{"formula": "orthorhombic TaNbW2Mo2", "sg": "Amm2, #38", "case": "+0.8% biaxial strain in the (100) plane", "xc": "PBE", "calculated band gap [eV]": 0.0}
{"formula": "stannite-type Cu2CoSiS4", "case": "at 2.5 GPa", "xc": "TPSS", "density of states within about 0.4 eV of the Fermi level [states/eV per atom]": 0.265, "largest spin moment on one atom [μB]": 2.034}